Relaxed structures from a DFT study of interstitial H near the interface of pseudomorphic Al0.25Ga0.75As on GaAs(001)

They can include metastable forms and reference structures, such as a clean host or a free molecule. Learned potentials proposed many of the starting structures, and made any amorphous part.

A periodic cell (Al12As96Ga84H, charge -1), relaxed in r2SCAN:
193
Lattice="11.3359 0 0 0 11.3359 0 0 0 34.0223" pbc="T T T"
As 1.415 1.414 0.698
As 7.083 1.414 0.698
As 4.254 4.253 0.698
As 9.922 4.253 0.698
As 1.415 7.082 0.698
As 7.083 7.082 0.698
As 4.255 9.921 0.698
As 9.922 9.921 0.698
Ga 2.834 -0.001 2.119
Ga 8.502 -0.001 2.12
Ga 0.001 2.833 2.12
Ga 5.669 2.834 2.119
Ga 2.835 5.668 2.12
Ga 8.503 5.667 2.119
Ga 0.001 8.501 2.119
Ga 5.669 8.502 2.12
As 4.252 1.417 3.531
As 9.92 1.416 3.533
As 1.417 4.251 3.533
As 7.085 4.251 3.533
As 4.252 7.084 3.533
As 9.92 7.084 3.532
As 1.417 9.919 3.533
As 7.085 9.919 3.534
Ga 0 -0.001 4.954
Ga 5.667 0.001 4.953
Ga 2.835 2.833 4.952
Ga 8.502 2.833 4.953
Ga 0 5.668 4.954
Ga 5.669 5.668 4.954
Ga 2.835 8.502 4.953
Ga 8.503 8.501 4.953
As 1.418 1.417 6.365
As 7.084 1.417 6.365
As 4.252 4.25 6.365
As 9.919 4.251 6.365
As 1.417 7.085 6.365
As 7.086 7.085 6.366
As 4.251 9.92 6.364
As 9.919 9.918 6.366
Ga 2.833 -0.001 7.789
Ga 0.001 2.834 7.786
Ga 5.669 2.836 7.789
Ga 2.834 5.668 7.786
Ga 8.502 5.666 7.79
Ga 0.002 8.502 7.79
Ga 5.671 8.507 7.787
Ga 8.498 11.333 7.786
As 4.252 1.416 9.197
As 9.915 1.417 9.191
As 1.416 4.252 9.197
As 7.084 4.252 9.202
As 4.251 7.09 9.191
As 9.919 7.085 9.198
As 1.416 9.92 9.202
As 7.086 9.918 9.204
Ga 5.666 0.003 10.628
Ga 2.835 2.833 10.617
Ga 8.501 2.827 10.622
Ga -0.001 5.669 10.623
Ga 5.67 5.684 10.619
Ga 2.842 8.504 10.623
Ga 8.506 8.498 10.629
Ga 11.321 11.334 10.619
As 1.406 1.417 12.017
As 7.103 1.401 12.035
As 9.918 4.248 12.03
As 4.251 4.263 12.017
As 1.42 7.087 12.03
As 7.082 7.093 12.04
As 4.268 9.902 12.035
As 9.912 9.922 12.04
Ga 5.684 2.844 13.416
Ga 2.824 11.321 13.417
Ga 0.001 2.836 13.454
Ga 2.832 5.667 13.454
Ga 8.501 5.671 13.451
Ga 11.333 8.503 13.451
Ga 5.739 8.558 13.506
Ga 8.447 11.265 13.506
As 9.915 1.402 14.84
As 4.203 1.466 14.765
As 4.266 7.09 14.84
As 7.084 4.25 14.865
As 1.398 4.27 14.87
As 9.901 7.103 14.865
As 1.418 9.92 14.866
As 6.96 10.045 14.995
Ga 8.445 8.559 16.219
Ga 11.325 0.006 16.284
Ga 2.838 2.83 16.274
Ga 8.533 2.838 16.265
Ga 5.662 5.678 16.284
Ga 11.318 5.686 16.274
Ga 2.83 8.47 16.266
Ga 5.247 0.42 16.696
H 4.289 1.376 17.646
As 1.409 1.411 17.694
As 7.184 1.448 17.74
As 4.256 4.259 17.695
As 9.927 4.259 17.7
As 1.409 7.077 17.7
As 7.108 7.081 17.685
As 4.22 9.819 17.74
As 9.922 9.896 17.685
Ga 0 2.826 19.107
Ga 5.677 2.818 19.101
Ga 2.841 5.667 19.107
Ga 8.499 5.663 19.115
Ga 0.005 8.504 19.115
Ga 5.686 8.458 19.121
Ga 2.85 11.327 19.1
Ga 8.545 11.317 19.121
As 4.254 1.413 20.548
As 1.424 4.243 20.533
As 9.92 7.083 20.535
As 1.407 9.925 20.55
As 7.088 9.914 20.532
As 9.928 1.419 20.554
As 7.079 4.261 20.55
As 4.248 7.075 20.555
Al 0.004 5.663 21.941
Al 5.669 11.334 21.948
Ga 2.841 2.827 21.957
Ga 8.498 2.842 21.953
Al 5.671 5.667 21.962
Ga 2.825 8.506 21.953
Ga 8.502 8.501 21.952
Al 0 11.332 21.962
As 1.416 1.412 23.381
As 7.085 1.411 23.374
As 4.255 4.251 23.381
As 9.927 4.253 23.374
As 1.414 7.076 23.374
As 7.083 7.086 23.381
As 4.256 9.918 23.374
As 9.917 9.92 23.381
Ga 8.501 -0.001 24.794
Ga 0.002 2.833 24.791
Ga 5.67 2.828 24.79
Ga 2.835 5.666 24.791
Ga 8.506 5.667 24.788
Ga 0 8.498 24.788
Ga 5.668 8.503 24.793
Ga 2.839 11.334 24.79
As 4.252 1.415 26.218
As 9.919 1.417 26.216
As 1.419 4.249 26.217
As 7.088 4.248 26.213
As 4.251 7.084 26.216
As 9.919 7.084 26.216
As 1.419 9.915 26.213
As 7.085 9.919 26.219
Al 5.668 -0.001 27.628
Ga 2.836 2.832 27.633
Ga 8.503 2.833 27.633
Al 0.001 5.667 27.625
Al 5.67 5.666 27.622
Ga 2.835 8.501 27.633
Ga 8.503 8.501 27.633
Al 0.002 11.334 27.622
As 1.414 1.411 29.048
As 7.083 1.413 29.05
As 4.257 4.253 29.048
As 9.924 4.254 29.049
As 1.414 7.08 29.049
As 7.082 7.079 29.048
As 4.255 9.921 29.05
As 9.924 9.922 29.048
Ga 2.835 -0.001 30.467
Ga 8.504 -0.001 30.466
Ga 0.001 2.832 30.465
Ga 5.669 2.833 30.467
Ga 2.836 5.667 30.465
Ga 8.503 5.667 30.466
Ga 0.001 8.501 30.466
Ga 5.669 8.5 30.466
As 4.251 1.417 31.887
As 9.919 1.417 31.887
As 1.419 4.249 31.886
As 7.087 4.25 31.888
As 4.251 7.084 31.887
As 9.919 7.085 31.887
As 1.418 9.917 31.888
As 7.087 9.917 31.886
Al 0.001 -0.001 33.3
Al 5.669 -0.001 33.299
Ga 2.835 2.833 33.308
Ga 8.503 2.833 33.308
Al 0.001 5.667 33.299
Al 5.669 5.668 33.3
Ga 2.835 8.501 33.308
Ga 8.503 8.501 33.308

A periodic cell (Al12As96Ga84H, charge +1), relaxed in HSE06:
193
Lattice="11.3359 0 0 0 11.3359 0 0 0 34.0223" pbc="T T T"
As 1.411 1.416 0.692
As 7.079 1.416 0.692
As 4.252 4.257 0.692
As 9.92 4.257 0.692
As 1.411 7.084 0.692
As 7.079 7.084 0.692
As 4.252 9.925 0.692
As 9.92 9.925 0.692
Ga 2.831 0.003 2.109
Ga 8.499 0.003 2.108
Ga 5.665 2.837 2.109
Ga 11.333 2.837 2.109
Ga 2.831 5.671 2.108
Ga 8.499 5.671 2.109
Ga 5.665 8.505 2.109
Ga 11.333 8.505 2.109
As 4.247 1.421 3.524
As 9.914 1.421 3.523
As 1.412 4.256 3.524
As 7.08 4.255 3.524
As 4.247 7.089 3.524
As 9.915 7.089 3.524
As 1.412 9.923 3.524
As 7.08 9.924 3.524
Ga 5.663 0.005 4.936
Ga 11.33 0.005 4.935
Ga 2.829 2.84 4.935
Ga 8.497 2.839 4.936
Ga 5.663 5.673 4.936
Ga 11.331 5.673 4.936
Ga 2.829 8.507 4.936
Ga 8.497 8.507 4.936
As 1.409 1.425 6.35
As 7.079 1.423 6.355
As 4.244 4.258 6.354
As 9.913 4.257 6.354
As 1.411 7.091 6.355
As 7.078 7.091 6.353
As 4.245 9.925 6.354
As 9.912 9.926 6.354
Ga 2.825 0.009 7.759
Ga 8.495 0.006 7.765
Ga 5.661 2.841 7.764
Ga 11.329 2.841 7.764
Ga 2.828 5.675 7.765
Ga 8.495 5.675 7.763
Ga 5.662 8.508 7.764
Ga 11.328 8.509 7.764
As 4.239 1.426 9.18
As 9.911 1.425 9.184
As 1.409 4.259 9.184
As 7.076 4.261 9.183
As 4.244 7.094 9.185
As 9.909 7.093 9.183
As 1.408 9.931 9.181
As 7.076 9.926 9.185
Ga 5.652 0.007 10.587
Ga 11.326 0.007 10.593
Ga 2.827 2.844 10.593
Ga 8.493 2.844 10.59
Ga 5.661 5.677 10.595
Ga 11.326 5.677 10.59
Ga 2.827 8.517 10.587
Ga 8.492 8.508 10.595
As 1.409 1.424 12.014
As 7.065 1.428 12.003
As 4.242 4.262 12.016
As 9.907 4.263 12.013
As 1.405 7.104 12.003
As 7.075 7.095 12.021
As 4.243 9.927 12.018
As 9.908 9.928 12.016
Ga 2.825 0.009 13.422
Ga 8.469 0.005 13.406
Ga 5.663 2.845 13.422
Ga 11.326 2.843 13.413
Ga 2.828 5.7 13.406
Ga 8.492 5.677 13.428
Ga 5.658 8.511 13.431
Ga 11.324 8.507 13.422
As 4.249 1.419 14.848
As 9.877 1.435 14.818
As 1.4 4.291 14.818
As 1.415 9.92 14.849
As 7.074 4.26 14.851
As 4.242 7.096 14.856
As 9.909 7.097 14.851
As 7.074 9.927 14.857
Ga 2.876 2.922 16.192
Ga 11.247 11.295 16.19
Ga 5.682 0.027 16.272
Ga 8.487 2.847 16.265
Ga 5.662 5.676 16.267
Ga 11.322 5.682 16.262
Ga 2.806 8.487 16.274
Ga 8.494 8.507 16.269
As 1.196 1.636 17.469
As 7.098 1.417 17.699
As 4.256 4.26 17.703
As 9.887 4.285 17.687
As 1.414 7.068 17.699
As 7.089 7.078 17.69
As 4.298 9.872 17.674
As 9.912 9.916 17.704
H 2.075 0.747 18.345
Ga 5.694 2.84 19.099
Ga 2.837 5.668 19.126
Ga 8.489 5.681 19.127
Ga 5.704 8.466 19.133
Ga 11.33 8.477 19.1
Ga 8.501 11.332 19.127
Ga 11.259 2.91 19.16
Ga 3.157 11.015 19.456
As 9.919 1.409 20.548
As 1.427 4.249 20.548
As 7.089 4.246 20.548
As 4.256 7.075 20.549
As 9.921 7.083 20.547
As 4.311 1.451 20.602
As 1.389 9.854 20.601
As 7.094 9.912 20.55
Al 0.002 0.013 21.985
Ga 2.816 2.834 22.005
Ga 8.507 2.832 21.98
Al 0.002 5.664 21.965
Al 5.673 5.659 21.966
Ga 2.849 8.451 22.024
Ga 8.51 8.496 21.98
Al 5.714 11.326 22.006
As 1.416 1.405 23.402
As 7.106 1.415 23.407
As 4.261 4.25 23.386
As 9.928 4.253 23.382
As 1.408 7.054 23.407
As 7.085 7.074 23.381
As 4.264 9.917 23.389
As 9.93 9.919 23.384
Ga 5.672 2.831 24.817
Ga 11.334 2.836 24.817
Ga 2.842 5.652 24.825
Ga 8.505 5.665 24.808
Ga 0.003 8.499 24.816
Ga 5.678 8.493 24.814
Ga 2.844 11.326 24.82
Ga 8.519 11.329 24.824
As 4.256 1.414 26.227
As 9.927 1.416 26.232
As 1.42 4.242 26.232
As 7.09 4.249 26.224
As 4.256 7.081 26.226
As 9.92 7.082 26.224
As 1.422 9.913 26.227
As 7.092 9.913 26.225
Al 0.002 5.666 27.638
Al 5.673 5.665 27.639
Al 0.007 11.333 27.642
Al 5.674 11.331 27.638
Ga 2.837 2.827 27.655
Ga 8.504 2.832 27.652
Ga 2.839 8.497 27.652
Ga 8.506 8.497 27.652
As 1.416 1.408 29.058
As 7.082 1.41 29.053
As 4.258 4.254 29.053
As 9.925 4.255 29.053
As 1.414 7.078 29.053
As 7.082 7.078 29.054
As 4.259 9.922 29.053
As 9.926 9.922 29.053
Ga 0.001 2.833 30.474
Ga 5.669 2.832 30.474
Ga 2.836 5.666 30.474
Ga 8.504 5.667 30.475
Ga 0.002 8.501 30.474
Ga 5.67 8.5 30.474
Ga 2.837 11.333 30.476
Ga 8.504 11.334 30.474
As 4.252 1.417 31.889
As 9.919 1.417 31.888
As 1.417 4.251 31.888
As 7.085 4.251 31.888
As 4.251 7.085 31.888
As 9.919 7.085 31.888
As 1.417 9.918 31.889
As 7.085 9.919 31.888
Al 0 0.001 33.298
Al 5.668 0.001 33.298
Ga 2.833 2.835 33.307
Ga 8.501 2.835 33.307
Al -0.001 5.669 33.298
Al 5.667 5.669 33.298
Ga 2.833 8.502 33.307
Ga 8.501 8.503 33.307

A periodic cell (Al12As96Ga84H, net moment 1 μB), relaxed in HSE06:
193
Lattice="11.3359 0 0 0 11.3359 0 0 0 34.0223" pbc="T T T"
As 1.412 1.415 0.693
As 7.08 1.415 0.693
As 4.253 4.256 0.693
As 9.921 4.256 0.692
As 1.412 7.083 0.693
As 7.08 7.083 0.693
As 4.253 9.924 0.693
As 9.921 9.924 0.693
Ga 2.832 0.002 2.11
Ga 8.499 0.002 2.109
Ga 5.666 2.836 2.11
Ga 11.333 2.837 2.11
Ga 2.832 5.671 2.109
Ga 8.5 5.67 2.11
Ga 5.666 8.504 2.11
Ga 11.334 8.504 2.11
As 4.246 1.422 3.526
As 9.912 1.422 3.523
As 1.411 4.258 3.523
As 7.079 4.256 3.526
As 4.245 7.09 3.524
As 9.914 7.09 3.526
As 1.411 9.924 3.526
As 7.08 9.925 3.524
Ga 5.662 0.006 4.94
Ga 11.327 0.007 4.938
Ga 2.827 2.843 4.938
Ga 8.495 2.839 4.94
Ga 5.661 5.674 4.939
Ga 11.331 5.674 4.94
Ga 2.828 8.508 4.94
Ga 8.496 8.509 4.939
As 1.403 1.431 6.349
As 7.076 1.425 6.357
As 4.241 4.261 6.355
As 9.911 4.26 6.355
As 1.409 7.094 6.357
As 7.075 7.095 6.352
As 4.242 9.928 6.355
As 9.909 9.929 6.355
Ga 2.819 0.015 7.758
Ga 8.492 0.009 7.774
Ga 5.657 2.844 7.77
Ga 11.325 2.845 7.772
Ga 2.825 5.678 7.774
Ga 8.491 5.679 7.765
Ga 5.66 8.51 7.77
Ga 11.326 8.513 7.77
As 4.228 1.43 9.177
As 9.906 1.43 9.189
As 1.404 4.264 9.189
As 7.073 4.266 9.182
As 4.241 7.098 9.188
As 9.904 7.097 9.182
As 1.404 9.941 9.177
As 7.072 9.928 9.188
Ga 5.639 0.01 10.588
Ga 11.323 0.013 10.604
Ga 2.821 2.847 10.604
Ga 8.485 2.85 10.599
Ga 5.66 5.679 10.604
Ga 11.32 5.685 10.599
Ga 2.824 8.531 10.589
Ga 8.491 8.511 10.604
As 1.405 1.429 12.023
As 7.042 1.436 11.994
As 4.237 4.267 12.018
As 9.902 4.268 12.015
As 1.397 7.128 11.994
As 7.072 7.098 12.025
As 4.239 9.932 12.025
As 9.903 9.933 12.018
Ga 2.821 0.013 13.442
Ga 8.447 0.013 13.395
Ga 5.648 2.845 13.44
Ga 11.319 2.851 13.43
Ga 2.821 5.723 13.395
Ga 8.489 5.681 13.441
Ga 5.657 8.514 13.446
Ga 11.325 8.522 13.44
As 9.849 1.431 14.796
As 1.403 4.321 14.796
As 4.239 1.422 14.869
As 7.068 4.261 14.856
As 4.237 7.097 14.858
As 9.909 7.103 14.856
As 1.413 9.93 14.87
As 7.075 9.933 14.859
Ga 2.836 2.934 16.192
Ga 11.236 11.334 16.19
Ga 5.667 0.005 16.294
Ga 8.487 2.844 16.273
Ga 5.655 5.675 16.278
Ga 11.326 5.684 16.27
Ga 2.829 8.504 16.297
Ga 8.496 8.515 16.282
As 1.096 1.737 17.387
As 7.091 1.416 17.704
As 4.25 4.248 17.704
As 9.875 4.298 17.687
As 1.416 7.077 17.704
As 7.089 7.078 17.693
As 4.316 9.857 17.711
As 9.925 9.922 17.706
H 2.095 0.736 18.332
Ga 5.676 2.825 19.124
Ga 11.253 2.916 19.135
Ga 2.838 5.665 19.125
Ga 8.485 5.686 19.12
Ga 0.014 8.496 19.126
Ga 5.706 8.463 19.133
Ga 8.505 11.331 19.126
Ga 3.048 11.128 19.334
As 9.933 1.405 20.545
As 1.43 4.236 20.545
As 7.095 4.241 20.546
As 9.929 7.077 20.546
As 4.327 1.414 20.617
As 4.263 7.067 20.553
As 1.431 9.845 20.616
As 7.103 9.904 20.553
Ga 2.842 2.814 21.98
Ga 8.512 2.819 21.971
Al 5.679 5.649 21.963
Al 0.012 5.656 21.959
Ga 2.85 8.443 22.019
Ga 8.521 8.491 21.974
Al 0.021 11.325 21.966
Al 5.72 11.318 22.002
As 1.424 1.399 23.39
As 7.119 1.4 23.412
As 4.265 4.24 23.386
As 9.934 4.244 23.379
As 1.42 7.037 23.414
As 7.091 7.069 23.38
As 4.272 9.905 23.39
As 9.94 9.914 23.385
Ga 0.009 2.825 24.804
Ga 5.681 2.82 24.805
Ga 2.848 5.637 24.824
Ga 8.512 5.657 24.799
Ga 0.012 8.488 24.806
Ga 5.683 8.487 24.809
Ga 2.85 11.32 24.806
Ga 8.533 11.322 24.822
As 4.261 1.405 26.224
As 9.939 1.41 26.235
As 1.425 4.23 26.236
As 7.095 4.242 26.222
As 4.263 7.072 26.227
As 9.926 7.074 26.223
As 1.428 9.907 26.224
As 7.099 9.907 26.227
Ga 2.844 2.816 27.65
Ga 8.511 2.826 27.644
Al 0.007 5.659 27.633
Al 5.679 5.657 27.635
Ga 2.844 8.491 27.643
Ga 8.511 8.49 27.646
Al 0.016 11.325 27.639
Al 5.679 11.325 27.632
As 1.422 1.401 29.061
As 7.087 1.406 29.051
As 4.262 4.247 29.052
As 9.929 4.25 29.053
As 1.418 7.074 29.051
As 7.087 7.072 29.055
As 4.263 9.916 29.052
As 9.931 9.916 29.052
Ga 0.005 2.828 30.471
Ga 5.674 2.828 30.47
Ga 2.839 5.662 30.469
Ga 8.508 5.662 30.472
Ga 0.006 8.496 30.47
Ga 5.673 8.496 30.47
Ga 2.843 11.327 30.474
Ga 8.508 11.33 30.469
As 4.255 1.414 31.89
As 9.921 1.414 31.888
As 1.42 4.248 31.888
As 7.087 4.248 31.889
As 4.253 7.082 31.888
As 9.922 7.082 31.889
As 1.42 9.915 31.889
As 7.088 9.916 31.887
Ga 2.836 2.832 33.305
Ga 8.503 2.832 33.305
Al 0.002 5.666 33.297
Al 5.67 5.666 33.297
Ga 2.836 8.499 33.306
Ga 8.504 8.5 33.305
Al 0.002 11.334 33.297
Al 5.67 11.334 33.298

A periodic cell (Al12As96Ga84H, net moment 1 μB), relaxed in HSE06:
193
Lattice="11.3359 0 0 0 11.3359 0 0 0 34.0223" pbc="T T T"
As 1.415 1.413 0.696
As 7.083 1.413 0.696
As 4.256 4.254 0.695
As 9.924 4.254 0.696
As 1.415 7.081 0.696
As 7.083 7.081 0.695
As 4.256 9.922 0.696
As 9.924 9.922 0.695
Ga 2.835 -0.001 2.114
Ga 8.504 -0.001 2.114
Ga 0.001 2.833 2.114
Ga 5.669 2.834 2.113
Ga 2.835 5.667 2.114
Ga 8.503 5.667 2.114
Ga 0.001 8.501 2.113
Ga 5.669 8.501 2.114
As 4.253 1.416 3.529
As 9.921 1.415 3.53
As 1.419 4.25 3.53
As 7.086 4.25 3.53
As 4.253 7.083 3.53
As 9.921 7.084 3.53
As 1.418 9.918 3.529
As 7.087 9.918 3.53
Ga 5.671 0 4.945
Ga 2.837 2.832 4.946
Ga 8.503 2.832 4.945
Ga 0.002 5.667 4.945
Ga 5.67 5.666 4.946
Ga 2.835 8.5 4.945
Ga 8.504 8.501 4.946
Ga 0.002 11.334 4.946
As 1.42 1.414 6.362
As 7.088 1.415 6.363
As 4.254 4.249 6.363
As 9.921 4.249 6.36
As 1.419 7.083 6.363
As 7.087 7.083 6.362
As 4.252 9.919 6.358
As 9.922 9.917 6.363
Ga 0.002 2.832 7.775
Ga 5.671 2.832 7.78
Ga 2.836 5.665 7.779
Ga 8.505 5.665 7.777
Ga 0.003 8.499 7.78
Ga 5.668 8.502 7.773
Ga 2.838 11.333 7.778
Ga 8.505 11.334 7.779
As 4.255 1.412 9.196
As 9.925 1.416 9.194
As 1.419 4.246 9.194
As 7.09 4.249 9.196
As 4.253 7.087 9.191
As 9.921 7.081 9.196
As 1.422 9.915 9.196
As 7.083 9.917 9.191
Ga 0.007 -0.001 10.61
Ga 2.835 2.827 10.61
Ga 8.508 2.831 10.611
Ga 0.003 5.662 10.611
Ga 5.672 5.673 10.604
Ga 2.837 8.497 10.614
Ga 8.497 8.498 10.605
Ga 5.673 11.333 10.614
As 1.424 1.41 12.035
As 7.091 1.417 12.028
As 9.924 4.247 12.032
As 4.252 4.256 12.012
As 1.417 7.078 12.028
As 7.088 7.082 12.031
As 4.255 9.916 12.031
As 9.914 9.918 12.012
Ga 8.516 0.001 13.441
Ga 0.005 2.829 13.45
Ga 5.669 2.848 13.426
Ga 2.833 5.654 13.441
Ga 8.506 5.664 13.449
Ga 5.67 8.5 13.447
Ga 11.322 8.501 13.426
Ga 2.842 11.328 13.458
As 4.274 1.433 14.846
As 1.402 9.896 14.846
As 9.931 1.41 14.872
As 1.425 4.239 14.872
As 7.093 4.242 14.862
As 4.266 7.056 14.856
As 9.927 7.078 14.862
As 7.115 9.903 14.857
Ga 5.746 0.043 16.238
Ga 2.791 8.424 16.24
Ga 2.844 2.818 16.293
Ga 8.514 2.834 16.284
Ga -0.001 5.655 16.281
Ga 5.681 5.652 16.287
Ga 8.518 8.489 16.29
Ga 0.016 11.325 16.29
H 3.118 11.05 16.638
As 4.075 10.097 17.531
As 1.402 1.43 17.723
As 7.107 1.425 17.719
As 4.253 4.249 17.707
As 9.91 4.262 17.707
As 1.406 7.06 17.718
As 7.082 7.086 17.7
As 9.924 9.919 17.707
Ga 5.669 2.837 19.125
Ga 11.32 2.85 19.122
Ga 2.836 5.657 19.136
Ga 8.494 5.675 19.126
Ga 5.657 8.514 19.108
Ga 11.333 8.501 19.125
Ga 8.512 11.333 19.137
Ga 2.786 0.048 19.212
As 7.082 4.254 20.548
As 4.244 7.091 20.546
As 9.915 7.089 20.548
As 7.082 9.923 20.546
As 4.263 1.435 20.576
As 9.919 1.424 20.553
As 1.412 4.25 20.553
As 1.401 9.905 20.576
Al 11.326 0.005 21.973
Ga 2.83 2.847 21.985
Ga 8.498 2.837 21.972
Al 5.664 5.674 21.956
Al 11.333 5.672 21.96
Ga 2.835 8.494 21.983
Ga 8.499 8.507 21.971
Al 5.675 11.335 21.97
As 1.412 1.414 23.386
As 7.081 1.417 23.388
As 4.256 4.265 23.389
As 9.921 4.258 23.381
As 1.407 7.079 23.389
As 7.078 7.083 23.379
As 4.255 9.925 23.384
As 9.918 9.926 23.39
Ga 2.833 0.001 24.804
Ga 8.499 0.003 24.808
Ga 5.666 2.837 24.804
Ga 11.333 2.837 24.802
Ga 2.832 5.671 24.808
Ga 8.499 5.671 24.799
Ga 5.668 8.503 24.802
Ga 11.334 8.505 24.805
As 4.25 1.419 26.223
As 9.918 1.42 26.224
As 1.415 4.251 26.223
As 7.085 4.254 26.221
As 4.25 7.089 26.224
As 9.916 7.087 26.221
As 1.417 9.921 26.224
As 7.083 9.92 26.224
Al 0 0.002 27.632
Al 5.666 0.001 27.633
Ga 2.833 2.835 27.643
Ga 8.501 2.837 27.642
Al 5.667 5.67 27.631
Al 11.334 5.67 27.631
Ga 2.834 8.504 27.644
Ga 8.501 8.503 27.642
As 1.412 1.413 29.053
As 7.08 1.414 29.051
As 4.255 4.257 29.051
As 9.923 4.257 29.052
As 1.412 7.081 29.051
As 7.08 7.081 29.052
As 4.255 9.925 29.053
As 9.923 9.925 29.051
Ga 2.834 0.001 30.471
Ga 8.502 0.001 30.47
Ga 0 2.835 30.47
Ga 5.668 2.835 30.47
Ga 2.834 5.669 30.47
Ga 8.502 5.669 30.47
Ga 0 8.503 30.47
Ga 5.668 8.503 30.47
As 4.252 1.417 31.889
As 9.919 1.417 31.889
As 1.417 4.251 31.889
As 7.085 4.251 31.889
As 4.251 7.085 31.889
As 9.919 7.085 31.889
As 1.417 9.919 31.889
As 7.085 9.919 31.889
Al 0.001 0 33.299
Al 5.669 0 33.299
Ga 2.835 2.834 33.307
Ga 8.503 2.834 33.307
Al 0.001 5.668 33.299
Al 5.669 5.668 33.299
Ga 2.835 8.502 33.307
Ga 8.502 8.502 33.307

A periodic cell (Al12As96Ga84H, charge -1), relaxed in HSE06:
193
Lattice="11.3359 0 0 0 11.3359 0 0 0 34.0223" pbc="T T T"
As 1.411 1.413 0.694
As 7.08 1.413 0.694
As 4.253 4.254 0.694
As 9.921 4.254 0.694
As 1.412 7.081 0.694
As 7.08 7.081 0.694
As 4.253 9.922 0.694
As 9.921 9.922 0.694
Ga 5.666 2.833 2.113
Ga 11.333 2.833 2.114
Ga 2.832 5.667 2.113
Ga 8.499 5.667 2.114
Ga 5.666 8.5 2.114
Ga 11.334 8.501 2.113
Ga 2.832 11.335 2.114
Ga 8.5 11.335 2.113
As 4.249 1.415 3.53
As 9.916 1.415 3.53
As 7.082 4.249 3.531
As 1.414 4.25 3.53
As 4.248 7.083 3.53
As 9.917 7.083 3.53
As 1.414 9.918 3.531
As 7.083 9.918 3.53
Ga 2.831 2.832 4.949
Ga 8.498 2.831 4.95
Ga 5.664 5.665 4.95
Ga 11.333 5.666 4.949
Ga 2.831 8.499 4.949
Ga 8.499 8.5 4.949
Ga 5.665 11.334 4.949
Ga 11.332 11.334 4.949
As 1.413 1.416 6.363
As 7.081 1.414 6.365
As 4.247 4.248 6.365
As 9.916 4.248 6.364
As 1.414 7.082 6.365
As 7.081 7.083 6.364
As 4.249 9.916 6.363
As 9.915 9.917 6.365
Ga 5.663 2.83 7.786
Ga 11.331 2.831 7.786
Ga 2.829 5.664 7.787
Ga 8.498 5.664 7.784
Ga 5.664 8.498 7.786
Ga 11.332 8.499 7.787
Ga 2.83 11.333 7.781
Ga 8.497 11.332 7.787
As 4.244 1.411 9.196
As 9.914 1.414 9.199
As 1.411 4.247 9.201
As 7.081 4.248 9.197
As 4.247 7.081 9.199
As 9.914 7.081 9.197
As 1.416 9.918 9.196
As 7.08 9.914 9.201
Ga 2.827 2.826 10.622
Ga 8.496 2.83 10.622
Ga 5.664 5.663 10.622
Ga 11.328 5.665 10.624
Ga 2.83 8.501 10.62
Ga 8.498 8.495 10.624
Ga 5.659 11.33 10.621
Ga 11.334 11.334 10.62
As 1.408 1.414 12.037
As 7.075 1.413 12.028
As 4.246 4.242 12.029
As 9.911 4.247 12.036
As 1.41 7.087 12.028
As 7.08 7.078 12.037
As 4.247 9.911 12.037
As 9.921 9.913 12.028
Ga 2.823 5.661 13.443
Ga 8.495 11.326 13.442
Ga 5.653 2.82 13.459
Ga 11.334 2.84 13.466
Ga 8.493 5.659 13.465
Ga 5.673 8.501 13.466
Ga 11.332 8.499 13.463
Ga 2.829 11.332 13.457
As 4.239 1.406 14.869
As 9.899 1.414 14.854
As 7.072 4.239 14.875
As 1.421 4.258 14.867
As 4.246 7.067 14.854
As 9.913 7.08 14.874
As 1.412 9.914 14.878
As 7.092 9.923 14.867
Ga 2.822 2.811 16.316
Ga 8.492 2.82 16.302
Ga -0.001 5.663 16.292
Ga 5.653 5.658 16.299
Ga 2.818 8.459 16.286
Ga 8.496 8.501 16.294
Ga 5.646 11.323 16.313
Ga 11.291 11.321 16.282
As 7.083 1.405 17.717
As 1.305 1.454 17.671
As 4.24 4.252 17.718
As 9.904 4.258 17.707
As 1.391 7.085 17.724
As 7.089 7.067 17.707
As 4.291 9.81 17.671
As 9.918 9.897 17.722
H 4.177 1.347 17.75
Ga 3.224 0.392 18.73
Ga 5.652 2.82 19.14
Ga 11.29 2.84 19.143
Ga 2.831 5.676 19.124
Ga 8.516 5.682 19.133
Ga 5.672 8.455 19.143
Ga 8.508 11.334 19.123
Ga 0.064 8.571 19.189
As 1.557 10.062 20.419
As 1.41 4.248 20.546
As 7.096 4.263 20.543
As 9.939 7.108 20.539
As 7.08 9.913 20.544
As 9.912 1.401 20.571
As 4.231 7.081 20.572
As 4.285 1.456 20.651
Ga 2.774 8.564 21.907
Al 0.056 11.282 21.898
Ga 2.814 2.847 21.999
Ga 8.497 2.837 21.964
Al 0 5.677 21.953
Al 5.67 5.665 21.955
Ga 8.509 8.505 21.961
Al 5.678 11.32 21.987
As 1.393 1.4 23.379
As 7.09 1.413 23.392
As 4.254 4.267 23.393
As 9.926 4.256 23.377
As 1.42 7.095 23.364
As 7.081 7.084 23.378
As 4.244 9.906 23.379
As 9.938 9.932 23.364
Ga 2.836 0.002 24.784
Ga 8.52 0.001 24.79
Ga 5.665 2.832 24.796
Ga 11.334 2.831 24.792
Ga 2.833 5.688 24.791
Ga 8.503 5.67 24.789
Ga -0.001 8.502 24.779
Ga 5.664 8.501 24.791
As 4.248 1.416 26.219
As 9.922 1.42 26.226
As 1.418 4.256 26.211
As 7.085 4.253 26.217
As 4.252 7.09 26.226
As 9.92 7.087 26.214
As 1.416 9.919 26.213
As 7.089 9.921 26.211
Al 0.004 -0.001 27.624
Al 5.671 -0.001 27.619
Ga 2.832 2.838 27.628
Ga 8.5 2.836 27.633
Al 0 5.669 27.62
Al 5.668 5.668 27.625
Ga 2.832 8.508 27.631
Ga 8.502 8.503 27.627
As 1.414 1.415 29.048
As 7.079 1.413 29.048
As 4.255 4.255 29.048
As 9.924 4.257 29.047
As 1.412 7.082 29.046
As 7.082 7.082 29.047
As 4.256 9.926 29.047
As 9.923 9.923 29.047
Ga 2.835 0.002 30.463
Ga 8.502 0 30.462
Ga -0.001 2.834 30.462
Ga 5.666 2.833 30.463
Ga 2.833 5.669 30.462
Ga 8.502 5.669 30.463
Ga -0.001 8.502 30.462
Ga 5.667 8.502 30.462
As 4.251 1.417 31.889
As 9.918 1.417 31.886
As 1.416 4.252 31.886
As 7.084 4.252 31.886
As 4.25 7.085 31.886
As 9.918 7.085 31.887
As 1.416 9.92 31.885
As 7.084 9.919 31.886
Al -0.001 0 33.295
Al 5.667 -0.001 33.296
Ga 2.832 2.834 33.303
Ga 8.5 2.834 33.302
Al 5.667 5.668 33.295
Al 11.334 5.668 33.296
Ga 2.832 8.502 33.302
Ga 8.5 8.502 33.303
